Q: What does r2SCAN+rVV10 give for Hf3FeCo2Pt6 [C2/m, no. 12] (remark: doubtful: it includes the strain energy of another functional's geometry)?
A: The excess enthalpy over a mechanical mixture of P4/mmm HfCoPt2 and P4/mmm HfFePt2 is 9.376 meV per atom.